Calculated properties

Task: estimate the r2SCAN+rVV10 result for (SnO2)0.81(Al2O3)0.107(In2O3)0.083 glass (remark: a learned potential made the glass).
Answer: mean Born effective charge of aluminum 2.99 e, mean Born effective charge of indium 3.39 e, mean Born effective charge of oxygen -2.06 e and mean Born effective charge of tin 4.07 e

Q: What does r2SCAN+rVV10 give for amorphous Ta70Hf22Nb8 oxide (remark: a learned potential made the glass)?
A: The mean Born effective charge of hafnium is 5.44 e, the mean Born effective charge of niobium is 5.77 e, the mean Born effective charge of oxygen is -2.46 e and the mean Born effective charge of tantalum is 5.98 e.

Task: estimate the r2SCAN+rVV10 result for (SnO2)0.775(SiO2)0.105(Al2O3)0.047(WO3)0.073 glass (remark: a learned potential made the glass).
Answer: mean Born effective charge of aluminum 2.96 e, mean Born effective charge of oxygen -1.98 e, mean Born effective charge of silicon 3.44 e, mean Born effective charge of tin 4.11 e and mean Born effective charge of tungsten 5.40 e

Task: estimate the r2SCAN+rVV10 result for Si0.66Al0.34O0.483N0.898 glass (remark: a learned potential made the glass).
Answer: mean Born effective charge of aluminum 2.80 e, mean Born effective charge of nitrogen -2.35 e, mean Born effective charge of oxygen -2.00 e and mean Born effective charge of silicon 3.23 e

Task: estimate the r2SCAN+rVV10 result for (ZnO)0.19(TeO2)0.81 glass (remark: a learned potential made the glass).
Answer: mean Born effective charge of oxygen -2.12 e, mean Born effective charge of tellurium 4.19 e and mean Born effective charge of zinc 2.35 e

Q: What does r2SCAN+rVV10 give for Si0.49B0.37Al0.14O0.732N0.675 glass (remark: a learned potential made the glass)?
A: The mean Born effective charge of aluminum is 2.77 e, the mean Born effective charge of boron is 2.09 e, the mean Born effective charge of nitrogen is -2.11 e, the mean Born effective charge of oxygen is -1.81 e and the mean Born effective charge of silicon is 3.24 e.

Task: estimate the r2SCAN+rVV10 result for Hf0.65Al0.2Si0.15O0.76N0.76 glass (remark: a learned potential made the glass).
Answer: mean Born effective charge of aluminum 2.92 e, mean Born effective charge of hafnium 4.75 e, mean Born effective charge of nitrogen -2.97 e, mean Born effective charge of oxygen -2.52 e and mean Born effective charge of silicon 3.39 e

Q: What does r2SCAN+rVV10 give for Al0.74Si0.18B0.08O0.897N0.462 glass (remark: a learned potential made the glass)?
A: The mean Born effective charge of aluminum is 2.72 e, the mean Born effective charge of boron is 1.96 e, the mean Born effective charge of nitrogen is -2.19 e, the mean Born effective charge of oxygen is -1.91 e and the mean Born effective charge of silicon is 3.07 e.

Q: What does r2SCAN+rVV10 give for Hf0.8Zr0.2O0.8N0.8 glass (remark: a learned potential made the glass)?
A: The mean Born effective charge of hafnium is 4.94 e, the mean Born effective charge of nitrogen is -3.40 e, the mean Born effective charge of oxygen is -2.78 e and the mean Born effective charge of zirconium is 5.01 e.

Task: estimate the r2SCAN+rVV10 result for amorphous Zr57Ta27Si10Nb6 oxide (remark: a learned potential made the glass).
Answer: mean Born effective charge of niobium 5.58 e, mean Born effective charge of oxygen -2.43 e, mean Born effective charge of silicon 3.69 e, mean Born effective charge of tantalum 5.76 e and mean Born effective charge of zirconium 5.22 e

Task: estimate the r2SCAN+rVV10 result for (La2O3)0.455(HfO2)0.507(Ta2O5)0.037 glass (remark: a learned potential made the glass).
Answer: mean Born effective charge of hafnium 4.85 e, mean Born effective charge of lanthanum 4.19 e, mean Born effective charge of oxygen -2.60 e and mean Born effective charge of tantalum 5.62 e

Q: What does r2SCAN+rVV10 give for (ZnO)0.844(Al2O3)0.156 glass (remark: a learned potential made the glass)?
A: The mean Born effective charge of aluminum is 2.66 e, the mean Born effective charge of oxygen is -1.94 e and the mean Born effective charge of zinc is 2.04 e.

Task: estimate the r2SCAN+rVV10 result for amorphous Si60La26Al14 oxide (remark: a learned potential made the glass).
Answer: mean Born effective charge of aluminum 2.77 e, mean Born effective charge of lanthanum 3.92 e, mean Born effective charge of oxygen -1.85 e and mean Born effective charge of silicon 3.22 e

Task: estimate the r2SCAN+rVV10 result for amorphous Ta53Bi47 oxide (remark: a learned potential made the glass).
Answer: mean Born effective charge of bismuth 4.39 e, mean Born effective charge of oxygen -2.61 e and mean Born effective charge of tantalum 6.07 e

Task: estimate the r2SCAN+rVV10 result for (La2O3)0.282(HfO2)0.359(SrO)0.359 glass (remark: a learned potential made the glass).
Answer: mean Born effective charge of hafnium 4.53 e, mean Born effective charge of lanthanum 4.03 e, mean Born effective charge of oxygen -2.50 e and mean Born effective charge of strontium 2.51 e

Q: What does r2SCAN+rVV10 give for Al0.37Si0.34B0.29O1.133N0.358 glass (remark: a learned potential made the glass)?
A: The mean Born effective charge of aluminum is 2.80 e, the mean Born effective charge of boron is 2.10 e, the mean Born effective charge of nitrogen is -2.05 e, the mean Born effective charge of oxygen is -1.75 e and the mean Born effective charge of silicon is 3.16 e.

Task: estimate the r2SCAN+rVV10 result for (In2O3)0.22(SnO2)0.415(SiO2)0.366 glass (remark: a learned potential made the glass).
Answer: mean Born effective charge of indium 3.28 e, mean Born effective charge of oxygen -1.92 e, mean Born effective charge of silicon 3.32 e and mean Born effective charge of tin 3.92 e

Q: What does r2SCAN+rVV10 give for (HfO2)0.608(Nb2O5)0.139(La2O3)0.127(TiO2)0.127 glass (remark: a learned potential made the glass)?
A: The mean Born effective charge of hafnium is 5.10 e, the mean Born effective charge of lanthanum is 4.39 e, the mean Born effective charge of niobium is 5.68 e, the mean Born effective charge of oxygen is -2.52 e and the mean Born effective charge of titanium is 4.62 e.

Q: What does r2SCAN+rVV10 give for (Al2O3)0.484(SiO2)0.361(La2O3)0.156 glass (remark: a learned potential made the glass)?
A: The mean Born effective charge of aluminum is 2.70 e, the mean Born effective charge of lanthanum is 3.92 e, the mean Born effective charge of oxygen is -1.88 e and the mean Born effective charge of silicon is 3.13 e.

Task: estimate the r2SCAN+rVV10 result for (HfO2)0.58(SrO)0.42 glass (remark: a learned potential made the glass).
Answer: mean Born effective charge of hafnium 4.55 e, mean Born effective charge of oxygen -2.34 e and mean Born effective charge of strontium 2.53 e

Q: What does r2SCAN+rVV10 give for amorphous Ti73Pb27 oxide (remark: a learned potential made the glass)?
A: The mean Born effective charge of oxygen is -2.66 e, the mean Born effective charge of lead is 3.39 e and the mean Born effective charge of titanium is 5.05 e.

Q: What does r2SCAN+rVV10 give for (HfO2)0.452(SiO2)0.418(Al2O3)0.13 glass (remark: a learned potential made the glass)?
A: The mean Born effective charge of aluminum is 2.90 e, the mean Born effective charge of hafnium is 4.62 e, the mean Born effective charge of oxygen is -2.01 e and the mean Born effective charge of silicon is 3.42 e.

Task: estimate the r2SCAN+rVV10 result for (Ga2O3)0.213(In2O3)0.206(SnO2)0.411(ZnO)0.17 glass (remark: a learned potential made the glass).
Answer: mean Born effective charge of gallium 3.03 e, mean Born effective charge of indium 3.33 e, mean Born effective charge of oxygen -2.09 e, mean Born effective charge of tin 4.04 e and mean Born effective charge of zinc 2.20 e

Q: What does r2SCAN+rVV10 give for (ZnO)0.57(SnO2)0.43 glass (remark: a learned potential made the glass)?
A: The mean Born effective charge of oxygen is -2.07 e, the mean Born effective charge of tin is 3.98 e and the mean Born effective charge of zinc is 2.19 e.